Computed values

crystal  space group  system  method  remark  result
rhombohedral Ti2Ni2GeSi  R3m  on the lattice of Ti2Pt2GeSi  r2SCAN  -  mean distance to the nearest neighbour 2.523 Å; mean distance from the Ni site to its 8 nearest neighbours 2.558 Å
Sn7C  P-43m  +3% shear strain between [001] and [110]  r2SCAN  -  mean distance to the nearest neighbour 2.502 Å; shortest distance from Sn to its first shell of neighbours 2.305 Å; longest distance from Sn to its first shell of neighbours 2.842 Å
NaGaS2  P-3m1  on the lattice of NaInS2  r2SCAN  -  mean distance to the nearest neighbour 2.673 Å; mean distance from the Ga site to its 6 nearest neighbours 2.565 Å
monoclinic Sr4Sn2TeSe5  C2/m  on the lattice of Ca4Sn2TeSe5  r2SCAN  -  mean distance to the nearest neighbour 3.000 Å; mean distance from the Sr site to its 6 nearest neighbours 3.059 Å
cubic LuPd4In  F-43m  on the lattice of LuCu4In  r2SCAN  -  mean distance to the nearest neighbour 2.652 Å; mean distance from the Pd site to its 6 nearest neighbours 2.512 Å
triclinic Rb4H4TeS3  P1  on the lattice of K4H4TeS3  PBEsol  -  mean distance to the nearest neighbour 1.935 Å; mean distance from the Rb site to its first shell of neighbours 2.828 Å
cubic HfAuAl  F-43m  +1% biaxial strain in the (001) plane, other dimensions held  r2SCAN  -  mean distance to the nearest neighbour 2.719 Å; shortest distance from Al to its first shell of neighbours 2.719 Å; longest distance from Al to its first shell of neighbours 2.719 Å
Mg2Sc2MoWO8  C2/m  +1.5% uniaxial strain along [010], other dimensions held  HSE06  not the ground state  mean distance to the nearest neighbour 2.025 Å; shortest distance from O to its first shell of neighbours 1.969 Å; longest distance from O to its first shell of neighbours 2.149 Å
ceria (CeO2)  Fm-3m  +3% shear strain between [001] and [110]  r2SCAN  -  mean distance to the nearest neighbour 2.324 Å; shortest distance from Ce to its first shell of neighbours 2.324 Å; longest distance from Ce to its first shell of neighbours 2.385 Å
orthorhombic Mn2SnS4  Cmmm  +0.75% shear strain between [010] and [100]  HSE06  -  mean distance to the nearest neighbour 2.564 Å; shortest distance from Sn to its first shell of neighbours 2.537 Å; longest distance from Sn to its first shell of neighbours 2.556 Å
AlNbO4  I41md  on the lattice of GaNbO4  r2SCAN  -  mean distance to the nearest neighbour 1.914 Å; mean distance from the Al site to its 6 nearest neighbours 1.968 Å
cinnabar-phase cadmium telluride  -  +1% uniaxial strain along [1-100], other dimensions held  r2SCAN  -  mean distance to the nearest neighbour 2.878 Å; shortest distance from Cd to its first shell of neighbours 2.876 Å; longest distance from Cd to its first shell of neighbours 2.884 Å
scheelite-type lutetium orthovanadate  -  +1.5% shear strain between [100] and [001]  r2SCAN  -  mean distance to the nearest neighbour 1.818 Å; shortest distance from V to its first shell of neighbours 1.722 Å; longest distance from V to its first shell of neighbours 1.726 Å
rhombohedral zinc silicon nitride  R3m  +2.25% shear strain between [1-100] and [0001]  r2SCAN  -  mean distance to the nearest neighbour 1.774 Å; shortest distance from Zn to its first shell of neighbours 1.935 Å; longest distance from Zn to its first shell of neighbours 2.110 Å
TaIrCoAl  R3m  -3% biaxial strain in the (110) plane, other dimensions held  r2SCAN  -  mean distance to the nearest neighbour 2.566 Å; shortest distance from Ir to its first shell of neighbours 2.570 Å; longest distance from Ir to its first shell of neighbours 2.624 Å
orthorhombic CoPdAgIn  Pmmm  +3% shear strain between [001] and [010]  r2SCAN  -  mean distance to the nearest neighbour 2.784 Å; shortest distance from Ag to its first shell of neighbours 2.784 Å; longest distance from Ag to its first shell of neighbours 2.920 Å
orthorhombic W2CoCu  Pmm2  on the lattice of W2CoPt  r2SCAN  -  mean distance to the nearest neighbour 2.662 Å; mean distance from the Cu site to its 12 nearest neighbours 2.707 Å
zinc blende magnesium telluride  -  +4.5% shear strain between [001] and [110]  r2SCAN  -  mean distance to the nearest neighbour 2.786 Å; shortest distance from Te to its first shell of neighbours 2.786 Å; longest distance from Te to its first shell of neighbours 2.816 Å
monoclinic MgZnSn2As4  Pc  on the lattice of MgZnGe2As4  HSE06  -  mean distance to the nearest neighbour 2.439 Å; mean distance from the Sn site to its 4 nearest neighbours 2.538 Å
tetragonal Zr4AgZn  P4/mmm  on the lattice of Ti4AgZn  r2SCAN  -  mean distance to the nearest neighbour 2.752 Å; mean distance from the Zr site to its 12 nearest neighbours 2.894 Å
monoclinic Ag2VPO6  C2/m  +2% biaxial strain in the (010) plane, other dimensions held  r2SCAN  -  mean distance to the nearest neighbour 1.717 Å; shortest distance from V to its first shell of neighbours 1.622 Å; longest distance from V to its first shell of neighbours 1.694 Å
GaAlN2  R-3m  +1.5% shear strain between [0001] and [1-100]  r2SCAN  -  mean distance to the nearest neighbour 2.040 Å; shortest distance from Ga to its first shell of neighbours 2.077 Å; longest distance from Ga to its first shell of neighbours 2.106 Å
trigonal SrMgAg2In2  P-3m1  +3% shear strain between [1-100] and [0001]  r2SCAN  -  mean distance to the nearest neighbour 2.919 Å; shortest distance from Ag to its first shell of neighbours 2.760 Å; longest distance from Ag to its first shell of neighbours 3.073 Å
trigonal Hf2PtSe6  P-3m1  on the lattice of Hf2PtS6  r²SCAN+D3(BJ)  -  mean distance to the nearest neighbour 2.572 Å; mean distance from the Se site to its 3 nearest neighbours 2.573 Å
trigonal HfZrO  P3m1  +1.2% shear strain between [0001] and [1-100]  r2SCAN  -  mean distance to the nearest neighbour 2.302 Å; shortest distance from Zr to its first shell of neighbours 2.329 Å; longest distance from Zr to its first shell of neighbours 2.348 Å
triclinic TaNbW2Mo8  P-1  +2.4% biaxial strain in the (100) plane, other dimensions held  r2SCAN  -  mean distance to the nearest neighbour 2.760 Å; shortest distance from Ta to its first shell of neighbours 2.787 Å; longest distance from Ta to its first shell of neighbours 2.845 Å
rhombohedral mercury(II) cyanamide  R-3m  on the lattice of CdCN2  HSE06  -  mean distance to the nearest neighbour 1.514 Å; mean distance from the Hg site to its 6 nearest neighbours 2.388 Å
hexagonal rubidium dibromoiodide  P63/mmc  on the lattice of KIBr2  r2SCAN  -  mean distance to the nearest neighbour 2.860 Å; mean distance from the Rb site to its 6 nearest neighbours 3.331 Å
RbAgSe  P63/mmc  on the lattice of KAgSe  HSE06  -  mean distance to the nearest neighbour 2.924 Å; mean distance from the Rb site to its 12 nearest neighbours 3.520 Å
ZnSb2  I4122  on the lattice of CdSb2  r2SCAN  -  mean distance to the nearest neighbour 2.873 Å; mean distance from the Zn site to its 4 nearest neighbours 2.917 Å
tetragonal AgGaSnO4  I-4  on the lattice of AgScSnO4  r2SCAN  -  mean distance to the nearest neighbour 1.964 Å; mean distance from the Ga site to its 4 nearest neighbours 1.862 Å
rhombohedral W2Nb5  R-3m  on the lattice of Ta2Nb5  r2SCAN  -  mean distance to the nearest neighbour 2.802 Å; mean distance from the W site to its 8 nearest neighbours 2.848 Å